Calculated properties

Compound & Symmetry & Case & Functional & Remark & Result \\
\hline
interstitial C near the interface of HfO2/SiO2 on Si(001) (model 2) & - & 0.1 Å into the amorphous SiO2 from interface 3, the second interface of SiO2 with HfO2, bonded to 2 O + 1 Si at charge +2, bonded to 1 Hf + 1 O + 1 Si at charge -1, Fermi level at the VBM of Si, against graphite & r2SCAN & one site in one model; includes a wider rearrangement of the stack; not checked against measurements & formation energy (charge 0) 3.99 eV; formation energy (charge -1) 4.77 eV \\
reaction Al(CH3)3* → Al(CH3)2* + CH3* on Al-terminated RuAl(100) precovered with 2.5 acac per nm² & - & 1.61 nm² cell, acac: acetylacetonate & r²SCAN+rVV10//rev-vdW-DF2 & this method puts whole depositions too far uphill & reaction energy (each species adsorbed separately) 0.28 eV \\
cubic Y$_2$O$_3$ & Ia$\bar{3}$ & Ca substituting for Y adjacent to Ge substituting for Y, charge +2, spin 1, on the Y site with 6 O at a mean 2.28 Å and the Y site with 6 O at a mean 2.28 Å, about C1 symmetry, nucleus: O with 3 Y at 2.25 to 2.35 Å, 4.65 Å from the atom with the most spin & HSE06 & - & net p spin on the atom (in its PAW sphere) 0.664 electrons \\
Si$_2$H$_6$* dissociation to SiH$_3$SiH$_2$* and H* on the Ni/Si-terminated NiSi(111) surface at a preadsorbed PF$_3$ coverage of 2.6 nm⁻² & - & periodic surface cell of 1.16 square nanometres & harmonic transition-state theory on optB88-vdW//rev-vdW-DF2 & the same calculation in rev-vdW-DF2 missed its lab check on clean surfaces' barriers; the layer rearranges into a higher form than its reference, and a lower one may exist; any barrier to entering the layer is left out & log10 of the reaction probability per collision from the gas (300 °C, if the layer doesn't block it) -4.0 \\
intermediate in the aqueous oxidation of the Si-Si bond of Si(OH)3-SiH2CH3 (a cluster model of carbon-doped silicon) by HO2⁻ & - & 3 further explicit waters, etchant at 1 mol/L, multistep oxidation; at this point: adduct & ωB97M-V/SMD//B3LYP-D4 & - & Si-Si Wiberg bond order (bond to the leaving group) 0.83; intrinsic atomic orbital charge on the central Si 1.51 e; intrinsic atomic orbital charge on the leaving Si 0.51 e \\
Zn at the coincidence interface of Mo(110) with bcc Ta(110) & - & one solute atom per 0.63 nm², matched at 9:8 surface cells, rotated by 19.5°, Ta strained by 1.1% and 1.1% & RPBE & the same calculation in r2SCAN missed its lab check; an idealized interface, with no sites tried inside the Ta; an atom of the conductor has entered the other material & Rice-Wang change in the work of separation per solute atom (negative if embrittling) (solute on the Mo fracture surface) -1.52 eV \\
isolated O adatom on Al(110) & - & - & PBEsol & not checked against measurements & adsorption energy from the free atom (negative if bound) -7.523 eV \\
amorphous In-Zn mixed oxide with a molar In-to-Zn ratio of 1:2 & - & O atom (bonded to 1 In and 3 Zn at 1.91 to 2.38 Å), pristine structure from quench run 4 & r2SCAN & such values missed their lab check; a learned potential made the glass; the sign means little, as η is near 1 & quadrupole coupling C_Q of ¹⁷O 2.51 MHz; field-gradient asymmetry η 0.92 \\
dissociation of adsorbed SiCl$_4$ into SiCl$_3$* and Cl* on the Co/Si-terminated (100) surface of CoSi at a Cl precoverage of 6.8 nm⁻² & - & periodic surface cell of 1.17 square nanometres & rev-vdW-DF2 & the surface itself rearranges; the layer rearranges into a higher form than its reference, and a lower one may exist; DFT didn't follow the whole path & Si-Cl distance in the transition state (breaking bond) 2.16 Å; magnitude of the transition state's imaginary frequency (rigid slab) 104 cm-1; net Bader charge on the adsorbate in the transition state -0.15 e; zero-point correction to the forward barrier -0.01 eV \\
low-cristobalite SiO$_2$(101) (single-silanol coverage: 4.9 nm⁻²) & - & band of the Si-O stretch of O bonded to Ge and Si (mixed with the bend of OH bonded to Ge; Ge-O stretch of O bonded to Ge and Si; 2 modes per cell) at the reacting site before the step Ge-O-H* + HfCl4 → Ge-O-HfCl3* + HCl (earlier: GeCl4 binds at O-H and loses Cl as HCl, then H2O replaces the grafted group's Cl with OH, releasing HCl (three times)), slab model with a cell area of 1.6 nm² & PBEsol & such values missed their lab check in r2SCAN+rVV10 & harmonic wavenumber (intensity-weighted mean) 1118 cm-1 \\
H$_3$PO$_4$-promoted cleavage of the Si-O bond of Si(OH)$_3$-OPO(OH)$_2$ by water in aqueous solution (cluster model of phosphosilicate glass) & - & 3 added explicit waters, c(etchant) = 1 mol/L, associative path instead of the lowest path located & ωB97M-V/C-PCM//B3LYP-D4 & this method missed its lab check & Gibbs energy barrier at 25 °C (largest rise from the reactants or any minimum reached first) 84.7 kJ/mol \\
non-crystalline In–Ga–Zn oxide with [In]:[Ga]:[Zn] = 3:1:1 & - & In atom (bonded to 5 O at 2.02 to 2.31 Å), pristine structure from quench run 7 & r2SCAN & such values missed their lab check, which had only other elements; a learned potential made the glass & quadrupole coupling C_Q of ¹¹⁵In 251 MHz; field-gradient asymmetry η 0.68 \\
am-HfO$_2$ with a surface OH concentration of 6.7 per nm² & - & F atom (bonded to Ti, and to Hf of the surface) of intact adsorbed TiF4, θ = 0.84 nm⁻² & HSE06 ΔSCF on r²SCAN+rVV10 geometries & its lab check passed, but had no case like this; one small patch, and a learned potential made the glass; partly dissociated, with a bond stretched by over 18%; a bond of the surface opens & core-level F 1s binding energy (from the vacuum level of the adsorbate-free surface, calibrated to one measured line) 689.78 eV \\
gaseous GeCl2Br2 & - & name: dibromodichlorogermane & G0W0@ωB97X-D3(BJ)//ωB97X-D3(BJ) & - & binding energy of occupied level 1 (counted from the highest, with levels of like energy grouped) 11.3 eV; binding energy of occupied level 2 (counted from the highest, with levels of like energy grouped) 11.6 eV; binding energy of occupied level 3 (counted from the highest, with levels of like energy grouped) 11.8 eV; binding energy of occupied level 4 (counted from the highest, with levels of like energy grouped) 12.3 eV; binding energy of occupied level 5 (counted from the highest, with levels of like energy grouped) 12.7 eV; binding energy of occupied level 6 (counted from the highest, with levels of like energy grouped) 14.2 eV \\
H$_2$/RhAl(110) adsorption system (Al/Rh-terminated, 8.9 CH$_3$/nm² preadsorbed) & - & periodic surface cell of 1.01 square nanometres & rev-vdW-DF2 & a rough estimate, and no saddle & energy to press the molecule through the layer, relative to the gas 0.41 eV \\
amorphous In-Ga mixed oxide with a molar In-to-Ga ratio of 2:1 & - & In atom (bonded to 6 O; to 7 O without the defect; 2.64 Å from the defect) at an O vacancy holding one H (charge +1; as H on metal; the missing O was bonded to 4 In; nearest metals In at 2.0 Å, In at 2.2 Å, In at 2.3 Å, In at 2.6 Å and In at 3.6 Å) & r2SCAN & not checked against measurements; a learned potential made the glass; without the cell's charged background, about 0.2 eV higher per unit of positive charge; with the core hole its sign may differ & initial-state In 1s binding-energy shift (relative to its element's mean in the defect-free film) 0.21 eV; initial-state In 1s binding-energy shift (relative to the same atom without the defect) 0.00 eV \\
intermetallic TiAl & P4/mmm & CuAu-type (L1₀), [100] tension under uniaxial stress & r2SCAN & run without spin, though a magnetic state lies lower at the highest stress; past the first instability in r2SCAN & transverse strain (perpendicular to the load and to [010], at 15% tensile strain) -7.8 %; transverse strain (perpendicular to the load and to [010], at 17.5% tensile strain) -11.2 % \\
single Ag adatom on monolayer h-BN under 3% of biaxial tension & - & - & transition-state theory on rev-vdW-DF2 & the same calculation in r2SCAN+rVV10 missed its lab check on barriers; the prefactor is assumed, and may be tenfold off; only a scale, as the barrier is under 3 kT & rate per path of hopping in the easiest direction (25 °C) 4.9e+12 s⁻¹; rate per path of hopping in the easiest direction (100 °C) 6.5e+12 s⁻¹; rate per path of hopping in the easiest direction (250 °C) 9.5e+12 s⁻¹; rate per path of hopping in the easiest direction (400 °C) 1.3e+13 s⁻¹ \\
loss of one H atom from adsorbed HCOOH to the Rh(111) surface, leaving COOH* and H*, at a fluorine precoverage of 9.9 atoms per nm² & - & periodic surface cell of 1.01 square nanometres & r²SCAN+rVV10//rev-vdW-DF2 & the same calculation in rev-vdW-DF2 missed its lab check on clean surfaces' barriers; the barrier may be too high, as the path starts above the reactants' lowest state; any barrier to entering the layer is left out; the slab's lower magnetic state isn't used & energy of the transition state relative to the gas-phase reactant -0.59 eV \\
thermal W ALD on W(110) (WCl$_6$/purge/AlH$_3$(N(CH$_3$)$_3$)/purge) & - & doses: 10 Pa for 2 s then 100 Pa for 10 s, with 5 s purges & a mean-field microkinetic model on rev-vdW-DF2 (worse than guessing on published processes) & this model missed its lab check; some by-products' volatility is assumed; saturation is unsure, as dense layers rebuild the surface; by-products leave only because the model's crowding weakens their binding; the cycles deposit an excess of the co-reactant's metal, off the film's composition, with solid C favoured; the co-reactant alone keeps depositing its own metal & net W growth per cycle (300 °C) 10 atoms/nm²; net W growth per cycle (400 °C) 12 atoms/nm² \\
clean β-Si$_3$N$_4$(0001) slab & - & C atom (bonded to O and 2 Co, and to N of the surface) of intact adsorbed dicobalt hexacarbonyl tert-butylacetylene, θ = 0.67 nm⁻² & r²SCAN on r²SCAN+rVV10 geometries & the surface is metastable, as it has a lower form; partly dissociated, with a bond stretched by over 18%; at best metastable, as a reacted form is lower; a bond of the surface opens; less sure, as electrons probably drifted into a level that the hole pulls down & Bader charge of C (with the core hole, counting its charge) -0.01 e; adsorbate's gain of Bader electrons with the core hole (which overstates the charge transfer) 0.91 \\
ferroelectric o-phase (Pca21) Hf$_{0.5}$Zr$_{0.5}$O$_2$ (001) layer between two grounded W (110) contacts & - & 8 cation planes thick, ordered alloy, bcc W strained to fit the film, abrupt single-domain model, polarization counted from cubic fluorite, with Pt in place of the metal of the electrode's first plane at its top interface, polarized away from the top interface, at the interface that the polarization points toward & r²SCAN+rVV10 & not checked against measurements; an electrode reconstructed & areal density of contacts from the film's O to the electrode's W 8.8 per nm²; shortest length of contacts from the film's O to the electrode's W 2.02 Å; mean length of contacts from the film's O to the electrode's W 2.08 Å; areal density of contacts from the film's Zr to the electrode's W 15.1 per nm²; shortest length of contacts from the film's Zr to the electrode's W 2.84 Å; mean length of contacts from the film's Zr to the electrode's W 3.28 Å \\
Ge(111), with one H on each top Ge atom & - & etch step (*Ge)2Ge(OH)2 + H2O(g) → (*Ge)Ge(OH)3 + *GeH (H2O breaking the Ge-Ge back bond; once the site has reacted with 1 H2O), 1.25 nm² cell & transition-state theory on rev-vdW-DF2//r²SCAN+rVV10 & r2SCAN+rVV10 missed its lab check on barriers & log10 of the rate of crossing the barrier in s⁻¹ (from the gas at 1 Torr, per free site, 25 °C) -14.7; log10 of the rate of crossing the barrier in s⁻¹ (from the gas at 1 Torr, per free site, 250 °C) -7.5; log10 of the rate of crossing the barrier in s⁻¹ (from the gas at 1 Torr, per free site, 600 °C) -3.6; log10 of the rate constant of crossing the barrier in s⁻¹ (from the adsorbed state, 25 °C) -11.0; log10 of the rate constant of crossing the barrier in s⁻¹ (from the adsorbed state, 250 °C) -1.0; log10 of the rate constant of crossing the barrier in s⁻¹ (from the adsorbed state, 600 °C) 4.4 \\
YAl$_3$N$_4$ (yttrium aluminum nitride) & Cm & Cd substituting for Al, atomically ordered alloy, substitution at the 2a Wyckoff site, 4 neighbouring N atoms, average site–N distance 1.96 Å & HSE06 & - & distance from the Cd atom to its nearest neighbour, N (charge 0) 2.21 Å; displacement of the Cd atom from the lattice site (charge 0) 0.17 Å; distance from the Cd atom to its nearest neighbour, N (charge -1) 2.23 Å; displacement of the Cd atom from the lattice site (charge -1) 0.05 Å \\
non-crystalline In–Ga–Zn oxide with [In]:[Ga]:[Zn] = 2:1:3 & - & O atom (bonded to 2 Ga and 1 Zn; to 1 Ga and 2 Zn without the defect; 2.25 Å from the defect) at an O vacancy (charge +2; the missing O was bonded to 2 Ga and 2 Zn; nearest metals Ga at 1.9 Å, Zn at 2.4 Å, Ga at 2.4 Å, Zn at 2.5 Å and Zn at 3.6 Å) & LAK on r²SCAN geometries & such values missed their lab check; a learned potential made the glass; includes a lasting rearrangement of the glass & quadrupole coupling C_Q of ¹⁷O 5.12 MHz \\
complex of the products V(N(CH$_3$)$_2$)Cl$_3$ and Al(N(CH$_3$)$_2$)2Cl formed in the gas-phase ligand exchange of VCl$_4$ with Al(N(CH$_3$)$_2$)3 & - & S = 1/2 & ωB97X-D3(BJ) & - & Al-Cl distance (bond that the reaction forms) 2.13 Å; Al-Cl Mayer bond order (bond that the reaction forms) 1.08 \\
amorphous InGaZnO4 (cooled at 3 K/ps) & - & nearest metal to an H on metal at an O vacancy holding one H (charge +1) & LAK ΔSCF on r²SCAN geometries & not checked against measurements; a learned potential made the glass; some sites include a lasting rearrangement of the glass & scatter (1σ) of the core-level Ga 2p binding-energy shift (over 10 sites where that is Ga) 0.25 eV; scatter (1σ) of the core-level Zn 2p binding-energy shift (over 9 sites where that is Zn) 0.29 eV \\
reaction of HF with Ti(OH)$_3$(NHTiF$_3$) in water to give TiF$_4$ and Ti(OH)$_3$(NH$_2$) & - & 1 M undissociated species in pure water, implicit solvent only & PBE0-D3(BJ)/SMD//B3LYP-D4 & checked against only a few measurements; the continuum hydrates HF too weakly & Gibbs energy of reaction at 25 °C -105.6 kJ/mol \\
second transition state in the aqueous oxidation of the Si-H bond of SiH2(SiH3)-H (a cluster model of silicon) by H2O2 with HF & - & 3 further explicit waters, etchant at 1 mol/L, its parts already together, multistep oxidation; at this point: H-O forms, Si-H breaks, O-O breaks and H transfer & ωB97M-V/SMD//B3LYP-D4 & - & Si-H Wiberg bond order (bond to the leaving group) 0.65; intrinsic atomic orbital charge on the central Si 0.65 e; intrinsic atomic orbital charge on the leaving H -0.27 e \\
borophosphosilicate glass with three B and two P to 14 Si (modelled as Si28B6P4O75) & - & reaction B-O + CH3OH → B-OCH3 + H-O of one molecule with one B-O bond, at one 1.37 Å bond picked for a low transition state, with the attacked B bonded to 3 O, and the leaving O to 1 B and 1 Si at an angle of 125° to the bond, at the transition state & r²SCAN+rVV10 & the glass is a bond-switching model & Bader charge of the attacked B 2.42 e; Bader charge of the leaving O -1.52 e; Bader charge of the molecule's O -1.32 e; Bader charge of the transferred H 0.63 e \\
substitutionally Cl-doped Σ5 (310)[001] symmetric tilt GB in fcc Cu & - & 40-site bicrystal (narrowest width 3.6 Å, GBs 12 Å apart) with one Cl per 0.20 nm² of GB, stretched normal to the GB plane at 0 K with the lateral cell vectors frozen, strain defined with respect to the clean GB cell's length & r2SCAN & not fully relaxed & radius of the largest void, to the nearest nucleus (at 15% strain) 2.2 Å; largest lateral slip between neighbouring atoms (at 15% strain) 1.3 Å \\
SiHCl$_3$* → SiCl$_3$* + H* on the Si-terminated NiSi$_2$(111) surface with 5.2 CH$_2$CHCH$_2$/nm² preadsorbed & - & periodic surface cell of 1.15 square nanometres & harmonic transition-state theory on rev-vdW-DF2 & this method missed its lab check on clean surfaces' barriers; the surface itself rearranges; the layer has a lower arrangement that the search missed; the search may have missed a lower arrangement of the layer; no saddle was found on the path; may be too fast, as any rise to the separated fragments isn't counted & log10 of the forward rate constant in s⁻¹ (200 °C) 3.9; log10 of the forward rate constant in s⁻¹ (300 °C) 5.6; log10 of the forward rate constant in s⁻¹ (400 °C) 6.8 \\